Relaxed structures from a DFT study of MoO2Br2 adsorbed on Mo(321) precovered with 6.3 Br per nm²

They can include metastable forms and reference structures, such as a clean host or a free molecule. Learned potentials proposed many of the starting structures, and made any amorphous part.

A slab (Br9Mo67O2), relaxed in rev-vdW-DF2 with the first 30 atoms held:
78
Lattice="9.9571 0 0 -1.9914 11.1768 0 0 0 25" pbc="T T F"
Mo 0 0 6
Mo 7.966 1.863 6
Mo 5.974 3.726 6
Mo 3.983 5.588 6
Mo 1.991 7.451 6
Mo 0 9.314 6
Mo 2.987 0.532 6.841
Mo 0.996 2.395 6.841
Mo 8.961 4.258 6.841
Mo 6.97 6.121 6.841
Mo 4.978 7.983 6.841
Mo 2.987 9.846 6.841
Mo 5.974 1.065 7.683
Mo 3.983 2.927 7.683
Mo 1.991 4.79 7.683
Mo 0 6.653 7.683
Mo 7.966 8.516 7.683
Mo 5.974 10.379 7.683
Mo 8.961 1.597 8.525
Mo 6.97 3.46 8.525
Mo 4.978 5.322 8.525
Mo 2.987 7.185 8.525
Mo 0.996 9.048 8.525
Mo -0.996 10.911 8.525
Mo 3.983 0.266 9.366
Mo 1.991 2.129 9.366
Mo 0 3.992 9.366
Mo 7.966 5.854 9.366
Mo 5.974 7.717 9.366
Mo 3.983 9.58 9.366
Mo 6.995 0.808 10.206
Mo 4.989 2.66 10.192
Mo 2.997 4.55 10.207
Mo 1.016 6.396 10.212
Mo -0.979 8.257 10.218
Mo 6.989 10.12 10.2
Mo 0.026 1.306 11.069
Mo 8.005 3.188 11.062
Mo 6.031 5.047 11.073
Mo 4.025 6.908 11.07
Mo 2.041 8.742 11.074
Mo 0.034 10.6 11.055
Mo 2.973 1.893 11.882
Mo 1.017 3.734 11.903
Mo -0.948 5.571 11.874
Mo 7.002 7.464 11.867
Mo 5.02 9.345 11.894
Mo 2.974 11.168 11.866
Mo 7.973 0.448 12.72
Mo 5.984 2.247 12.715
Mo 4.041 4.188 12.69
Mo 2.033 6.015 12.848
Mo 0.068 7.888 12.772
Mo 7.987 9.793 12.823
Mo 1.038 0.988 13.429
Mo 7.008 4.767 13.532
Mo 4.993 6.794 13.539
Mo 2.991 8.562 13.507
Mo 1.011 10.473 13.462
Mo 8.923 2.945 13.566
Mo 7.976 7.132 14.21
Mo 3.916 1.739 14.281
Mo 1.712 3.403 14.427
O 5.187 4.958 14.388
Mo -0.137 5.345 14.442
Mo 5.811 9.119 14.369
Mo 3.867 10.93 14.408
Mo 3.369 5.249 15.119
Br 6.861 2.745 15.287
Br 1.134 8.549 15.292
O 3.435 3.285 15.548
Br 8.089 9.357 15.552
Br 0.236 1.715 15.817
Br 4.521 7.25 16.305
Br 4.177 0.394 16.475
Br 8.109 5.851 16.493
Br 5.288 10.568 16.54
Br 1.355 5.135 16.704

A slab (Br9Mo67O2), relaxed in rev-vdW-DF2 with the first 30 atoms held:
78
Lattice="9.9571 0 0 -1.9914 11.1768 0 0 0 25" pbc="T T F"
Mo 0 0 6
Mo 7.966 1.863 6
Mo 5.974 3.726 6
Mo 3.983 5.588 6
Mo 1.991 7.451 6
Mo 0 9.314 6
Mo 2.987 0.532 6.841
Mo 0.996 2.395 6.841
Mo 8.961 4.258 6.841
Mo 6.97 6.121 6.841
Mo 4.978 7.983 6.841
Mo 2.987 9.846 6.841
Mo 5.974 1.065 7.683
Mo 3.983 2.927 7.683
Mo 1.991 4.79 7.683
Mo 0 6.653 7.683
Mo 7.966 8.516 7.683
Mo 5.974 10.379 7.683
Mo 8.961 1.597 8.525
Mo 6.97 3.46 8.525
Mo 4.978 5.322 8.525
Mo 2.987 7.185 8.525
Mo 0.996 9.048 8.525
Mo -0.996 10.911 8.525
Mo 3.983 0.266 9.366
Mo 1.991 2.129 9.366
Mo 0 3.992 9.366
Mo 7.966 5.854 9.366
Mo 5.974 7.717 9.366
Mo 3.983 9.58 9.366
Mo 6.991 0.794 10.198
Mo 4.999 2.651 10.2
Mo 2.989 4.53 10.185
Mo 1.004 6.39 10.217
Mo -0.977 8.262 10.203
Mo 6.998 10.124 10.222
Mo 6.015 5.063 11.022
Mo 4.017 6.902 11.034
Mo 0.026 1.328 11.07
Mo 8.01 3.173 11.095
Mo 2.027 8.746 11.053
Mo 0.046 10.627 11.082
Mo 5.01 -0.001 11.887
Mo 2.977 1.845 11.873
Mo 0.993 3.702 11.902
Mo -0.97 5.598 11.877
Mo 7.031 7.46 11.883
Mo 4.971 9.301 11.883
Mo 5.988 2.374 12.704
Mo 4.013 4.155 12.652
Mo 7.982 9.781 12.732
Mo 7.959 0.468 12.765
Mo 2.066 6.04 12.782
Mo 0.055 7.945 12.785
Mo 6.931 4.842 13.529
Mo 5.009 6.631 13.486
Mo 1.074 10.383 13.472
Mo 1.008 1.042 13.59
Mo 8.949 2.964 13.582
Mo 3.027 8.583 13.558
Mo 4.082 1.683 14.34
Mo -0.042 5.306 14.308
Mo 3.967 10.973 14.293
Mo 1.908 3.465 14.368
Mo 7.842 7.234 14.357
Mo 5.977 8.966 14.367
O 3.145 6.738 14.515
Mo 3.867 4.975 15.196
Br 8.933 0.941 15.286
Br 0.218 7.749 15.424
O 3.474 3.057 15.627
Br 2.253 0.046 15.826
Br 7.956 4.251 15.845
Br 3.833 9.117 16.125
Br 5.745 1.34 16.374
Br 1.398 4.806 16.566
Br 7.103 8.311 16.622
Br 5.038 5.268 17.364

A slab (Br9Mo67O2), relaxed in rev-vdW-DF2 with the first 30 atoms held:
78
Lattice="9.9571 0 0 -1.9914 11.1768 0 0 0 25" pbc="T T F"
Mo 0 0 6
Mo 7.966 1.863 6
Mo 5.974 3.726 6
Mo 3.983 5.588 6
Mo 1.991 7.451 6
Mo 0 9.314 6
Mo 2.987 0.532 6.841
Mo 0.996 2.395 6.841
Mo 8.961 4.258 6.841
Mo 6.97 6.121 6.841
Mo 4.978 7.983 6.841
Mo 2.987 9.846 6.841
Mo 5.974 1.065 7.683
Mo 3.983 2.927 7.683
Mo 1.991 4.79 7.683
Mo 0 6.653 7.683
Mo 7.966 8.516 7.683
Mo 5.974 10.379 7.683
Mo 8.961 1.597 8.525
Mo 6.97 3.46 8.525
Mo 4.978 5.322 8.525
Mo 2.987 7.185 8.525
Mo 0.996 9.048 8.525
Mo -0.996 10.911 8.525
Mo 3.983 0.266 9.366
Mo 1.991 2.129 9.366
Mo 0 3.992 9.366
Mo 7.966 5.854 9.366
Mo 5.974 7.717 9.366
Mo 3.983 9.58 9.366
Mo 6.99 0.814 10.223
Mo 4.999 2.645 10.192
Mo 2.989 4.536 10.198
Mo 1.011 6.402 10.233
Mo -0.976 8.256 10.221
Mo 6.994 10.139 10.193
Mo 4.015 6.901 11.038
Mo 0.025 1.321 11.075
Mo 8 3.187 11.08
Mo 6.025 5.029 11.056
Mo 2.029 8.743 11.092
Mo 0.039 10.62 11.052
Mo 7.018 7.489 11.821
Mo 4.986 0.003 11.887
Mo 2.976 1.877 11.879
Mo 1.013 3.734 11.895
Mo -0.976 5.583 11.913
Mo 5.004 9.319 11.85
Mo 7.957 0.438 12.731
Mo 4.023 4.164 12.661
Mo 5.978 2.288 12.804
Mo 1.998 5.995 12.822
Mo 0.034 7.915 12.801
Mo 8.005 9.825 12.779
Mo 4.972 6.667 13.45
Mo 1.027 1.037 13.459
Mo 6.936 4.871 13.497
Mo 1.008 10.506 13.451
Mo 8.965 2.965 13.584
Mo 2.987 8.583 13.57
Mo 7.873 7.19 14.279
Mo 5.866 9.017 14.251
Mo 3.98 1.621 14.36
Mo 1.863 3.467 14.411
Mo -0.159 5.335 14.427
Mo 3.933 10.801 14.426
O 3.248 6.798 14.556
Mo 3.841 4.972 15.161
Br 6.93 3.011 15.284
Br 1.038 8.691 15.312
Br 7.968 9.594 15.558
O 3.45 3.036 15.653
Br 0.267 1.833 15.833
Br 1.547 5.151 16.492
Br 4.721 9.128 16.515
Br 4.753 0.569 16.583
Br 8.409 6.123 16.552
Br 5.056 5.238 17.328

A slab (Br9Mo67O2), relaxed in rev-vdW-DF2 with the first 30 atoms held:
78
Lattice="9.9571 0 0 -1.9914 11.1768 0 0 0 25" pbc="T T F"
Mo 0 0 6
Mo 7.966 1.863 6
Mo 5.974 3.726 6
Mo 3.983 5.588 6
Mo 1.991 7.451 6
Mo 0 9.314 6
Mo 2.987 0.532 6.841
Mo 0.996 2.395 6.841
Mo 8.961 4.258 6.841
Mo 6.97 6.121 6.841
Mo 4.978 7.983 6.841
Mo 2.987 9.846 6.841
Mo 5.974 1.065 7.683
Mo 3.983 2.927 7.683
Mo 1.991 4.79 7.683
Mo 0 6.653 7.683
Mo 7.966 8.516 7.683
Mo 5.974 10.379 7.683
Mo 8.961 1.597 8.525
Mo 6.97 3.46 8.525
Mo 4.978 5.322 8.525
Mo 2.987 7.185 8.525
Mo 0.996 9.048 8.525
Mo -0.996 10.911 8.525
Mo 3.983 0.266 9.366
Mo 1.991 2.129 9.366
Mo 0 3.992 9.366
Mo 7.966 5.854 9.366
Mo 5.974 7.717 9.366
Mo 3.983 9.58 9.366
Mo 7 0.805 10.205
Mo 5.008 2.647 10.197
Mo 2.982 4.527 10.183
Mo 0.997 6.395 10.24
Mo -0.976 8.258 10.233
Mo 6.992 10.138 10.203
Mo 6.031 5.041 11.037
Mo 4.011 6.899 11.02
Mo 0.025 1.308 11.076
Mo 8.009 3.192 11.093
Mo 2.034 8.739 11.097
Mo 0.037 10.614 11.061
Mo 7.03 7.469 11.827
Mo 2.955 1.858 11.88
Mo 1.003 3.717 11.921
Mo -0.978 5.603 11.925
Mo 5.014 9.331 11.859
Mo 3.014 11.16 11.88
Mo 3.99 4.171 12.636
Mo 5.962 2.321 12.704
Mo 7.993 0.473 12.766
Mo 1.992 6 12.806
Mo 0.034 7.913 12.826
Mo 8.014 9.81 12.81
Mo 5.032 6.694 13.395
Mo 1.075 1.041 13.493
Mo 8.898 3.046 13.535
Mo 1.045 10.483 13.458
Mo 6.887 4.775 13.615
Mo 2.988 8.531 13.557
Mo 5.842 8.98 14.249
Mo 4.074 1.613 14.325
Mo 7.893 7.173 14.315
Mo 3.952 10.915 14.376
Mo 1.855 3.401 14.457
Mo -0.125 5.272 14.463
O 3.312 6.739 14.534
Mo 3.935 4.875 15.019
Br 7.88 1.334 15.343
Br 1.075 8.691 15.314
Br 7.957 9.547 15.539
O 3.536 3.034 15.62
Br 1.056 1.511 16.106
Br 6.15 4.345 16.156
Br 1.693 5.106 16.518
Br 4.678 8.978 16.511
Br 4.715 0.52 16.584
Br 8.686 6.333 16.61

A slab (Br9Mo67O2), relaxed in rev-vdW-DF2 with the first 30 atoms held:
78
Lattice="9.9571 0 0 -1.9914 11.1768 0 0 0 30" pbc="T T F"
Mo 0 0 6
Mo 7.966 1.863 6
Mo 5.974 3.726 6
Mo 3.983 5.588 6
Mo 1.991 7.451 6
Mo 0 9.314 6
Mo 2.987 0.532 6.841
Mo 0.996 2.395 6.841
Mo 8.961 4.258 6.841
Mo 6.97 6.121 6.841
Mo 4.978 7.983 6.841
Mo 2.987 9.846 6.841
Mo 5.974 1.065 7.683
Mo 3.983 2.927 7.683
Mo 1.991 4.79 7.683
Mo 0 6.653 7.683
Mo 7.966 8.516 7.683
Mo 5.974 10.379 7.683
Mo 8.961 1.597 8.525
Mo 6.97 3.46 8.525
Mo 4.978 5.322 8.525
Mo 2.987 7.185 8.525
Mo 0.996 9.048 8.525
Mo -0.996 10.911 8.525
Mo 3.983 0.266 9.366
Mo 1.991 2.129 9.366
Mo 0 3.992 9.366
Mo 7.966 5.854 9.366
Mo 5.974 7.717 9.366
Mo 3.983 9.58 9.366
Mo 6.993 0.803 10.234
Mo 5.004 2.659 10.217
Mo 3.008 4.52 10.217
Mo 1.015 6.399 10.201
Mo -0.985 8.259 10.228
Mo 6.987 10.113 10.213
Mo 4.01 6.904 11.031
Mo 0.047 1.312 11.067
Mo 8.009 3.182 11.074
Mo 6.018 5.041 11.062
Mo 2.024 8.772 11.068
Mo 0.03 10.631 11.081
Mo 1.024 3.74 11.821
Mo 3.023 1.841 11.924
Mo -0.967 5.578 11.905
Mo 6.969 7.464 11.858
Mo 4.995 9.306 11.922
Mo 3.01 11.173 11.865
Mo 7.982 0.484 12.735
Mo 3.991 4.238 12.73
Mo 0.009 7.916 12.714
Mo 5.997 2.334 12.791
Mo 2.011 6.078 12.757
Mo 7.962 9.782 12.804
Mo 0.989 1.233 13.494
Mo 8.993 2.915 13.495
Mo 6.994 4.912 13.487
Mo 4.992 6.654 13.497
Mo 2.99 8.502 13.464
Mo 0.998 10.356 13.583
Mo 4.028 1.53 14.299
Mo 2.005 3.516 14.327
Mo 0.106 5.253 14.274
Mo 7.909 7.136 14.343
Mo 5.983 9.008 14.31
Mo 3.853 10.906 14.321
Br 7.066 3.087 15.342
Br -1.06 10.559 15.29
Br 2.214 9.294 15.85
Br 5.736 6.998 16.079
Br 5.547 10.684 16.306
Br -0.52 6.511 16.416
Br 3.232 2.763 16.473
Br -0.519 9.57 19.006
Mo -0.137 9.502 21.389
O 1.524 9.402 21.688
O -0.862 8.121 22.038
Br 0.965 0.284 22.456

A slab (Br9Mo67O2), relaxed in rev-vdW-DF2 with the first 30 atoms held:
78
Lattice="9.9571 0 0 -1.9914 11.1768 0 0 0 30" pbc="T T F"
Mo 0 0 6
Mo 7.966 1.863 6
Mo 5.974 3.726 6
Mo 3.983 5.588 6
Mo 1.991 7.451 6
Mo 0 9.314 6
Mo 2.987 0.532 6.841
Mo 0.996 2.395 6.841
Mo 8.961 4.258 6.841
Mo 6.97 6.121 6.841
Mo 4.978 7.983 6.841
Mo 2.987 9.846 6.841
Mo 5.974 1.065 7.683
Mo 3.983 2.927 7.683
Mo 1.991 4.79 7.683
Mo 0 6.653 7.683
Mo 7.966 8.516 7.683
Mo 5.974 10.379 7.683
Mo 8.961 1.597 8.525
Mo 6.97 3.46 8.525
Mo 4.978 5.322 8.525
Mo 2.987 7.185 8.525
Mo 0.996 9.048 8.525
Mo -0.996 10.911 8.525
Mo 3.983 0.266 9.366
Mo 1.991 2.129 9.366
Mo 0 3.992 9.366
Mo 7.966 5.854 9.366
Mo 5.974 7.717 9.366
Mo 3.983 9.58 9.366
Mo 6.994 0.804 10.234
Mo 5.006 2.658 10.217
Mo 3.009 4.52 10.215
Mo 1.016 6.399 10.201
Mo -0.985 8.259 10.228
Mo 6.987 10.112 10.213
Mo 4.011 6.903 11.029
Mo 0.047 1.309 11.068
Mo 8.011 3.183 11.075
Mo 6.019 5.039 11.063
Mo 2.024 8.772 11.067
Mo 0.031 10.632 11.079
Mo 1.026 3.739 11.819
Mo 3.025 1.841 11.924
Mo -0.967 5.577 11.906
Mo 6.969 7.463 11.856
Mo 4.997 9.304 11.92
Mo 3.011 11.173 11.862
Mo 7.983 0.487 12.735
Mo 3.992 4.238 12.73
Mo 0.01 7.918 12.714
Mo 5.996 2.336 12.785
Mo 2.01 6.08 12.753
Mo 7.964 9.782 12.809
Mo 0.994 1.233 13.494
Mo 8.995 2.916 13.495
Mo 6.994 4.91 13.487
Mo 4.99 6.654 13.494
Mo 2.992 8.499 13.46
Mo 0.995 10.354 13.581
Mo 4.031 1.534 14.296
Mo 2.013 3.519 14.325
Mo 0.107 5.25 14.269
Mo 7.91 7.137 14.341
Mo 5.984 9.007 14.311
Mo 3.859 10.907 14.313
Br 7.073 3.092 15.348
Br -1.054 10.564 15.29
Br 2.219 9.295 15.842
Br 5.733 6.986 16.075
Br 5.548 10.684 16.304
Br -0.518 6.508 16.41
Br 3.231 2.756 16.476
Br 3.203 2.548 20.316
Mo 2.492 3.104 22.548
O 0.822 2.877 22.671
Br 3.037 5.376 23.104
O 3.229 2.058 23.65

A slab (Br7Mo66), relaxed in rev-vdW-DF2 with the first 30 atoms held:
73
Lattice="9.9571 0 0 -1.9914 11.1768 0 0 0 25" pbc="T T F"
Mo 0 0 6
Mo 7.966 1.863 6
Mo 5.974 3.726 6
Mo 3.983 5.588 6
Mo 1.991 7.451 6
Mo 0 9.314 6
Mo 2.987 0.532 6.841
Mo 0.996 2.395 6.841
Mo 8.961 4.258 6.841
Mo 6.97 6.121 6.841
Mo 4.978 7.983 6.841
Mo 2.987 9.846 6.841
Mo 5.974 1.065 7.683
Mo 3.983 2.927 7.683
Mo 1.991 4.79 7.683
Mo 0 6.653 7.683
Mo 7.966 8.516 7.683
Mo 5.974 10.379 7.683
Mo 8.961 1.597 8.525
Mo 6.97 3.46 8.525
Mo 4.978 5.322 8.525
Mo 2.987 7.185 8.525
Mo 0.996 9.048 8.525
Mo -0.996 10.911 8.525
Mo 3.983 0.266 9.366
Mo 1.991 2.129 9.366
Mo 0 3.992 9.366
Mo 7.966 5.854 9.366
Mo 5.974 7.717 9.366
Mo 3.983 9.58 9.366
Mo 6.988 0.788 10.207
Mo 5.001 2.662 10.22
Mo 3.012 4.532 10.196
Mo 1.009 6.389 10.221
Mo -0.982 8.246 10.213
Mo 6.989 10.115 10.236
Mo 6.015 5.046 11.023
Mo 4.034 6.905 11.046
Mo 2.016 8.764 11.032
Mo 0.024 1.312 11.073
Mo 8.015 3.164 11.078
Mo 0.028 10.622 11.077
Mo 2.999 1.861 11.845
Mo 4.994 0.01 11.913
Mo 1.034 3.682 11.903
Mo -0.959 5.584 11.909
Mo 7.011 7.433 11.926
Mo 4.971 9.311 11.87
Mo 5.99 2.407 12.722
Mo 2.097 6.081 12.705
Mo 7.932 0.468 12.803
Mo 4.028 4.221 12.752
Mo 0.033 7.953 12.821
Mo 7.974 9.765 12.75
Mo 5.016 6.662 13.45
Mo 3.028 8.537 13.45
Mo 8.982 2.973 13.522
Mo 6.984 4.816 13.485
Mo 1.013 10.379 13.457
Mo 0.986 1.039 13.561
Mo 0.096 5.245 14.225
Mo 3.895 1.651 14.272
Mo 2.016 3.492 14.252
Mo 5.933 8.938 14.348
Mo 3.954 10.955 14.292
Mo 7.883 7.182 14.421
Br 8.894 1.123 15.322
Br 0.363 7.507 15.549
Br 2.257 0.087 15.836
Br 7.901 4.897 15.986
Br 3.729 8.951 16.027
Br 5.552 1.492 16.283
Br 7.186 8.56 16.573
